Calculated properties

Task: estimate the optB86b-vdW result for a two-layer HfSSe on ZrS<sub>2</sub> heterostructure in the AbC AcB stacking, with S-Hf-Se sequence from the bottom in the top layer (stacking listed bottom to top, anions in uppercase, layers strained to a common in-plane lattice constant) (remark: not checked against measurements).
Answer: E<sub>VBM</sub> − E<sub>vac</sub> (top side) -5.848 eV and vacuum-aligned CBM (top-side vacuum reference) -5.394 eV